crystal, space group, theory, lowest plasma frequency of any direction [eV], highest plasma frequency of any direction [eV], root-mean-square Fermi velocity [10⁵ m/s], resistivity times mean free path [10⁻¹⁶ Ω m²], "resistivity times mean free path, along the best axis [10⁻¹⁶ Ω m²]", "resistivity times mean free path, along the worst axis [10⁻¹⁶ Ω m²]"
ScTi3S6, P1, PBE, 0.88, 2.79, 2.50, 24.2, 16.6, 160.8
Tl3Au4Te3, "P-1, #2", r2SCAN+rVV10, 2.63, 3.25, 6.74, 42.1, 34.6, 47.8